DFT results

formula; space group; case; functional; computed bandgap energy [eV]
rhombohedral CoCuSn4; R-3m; (11-20)-oriented surface, 8.8 Å thick; r2SCAN; 0.00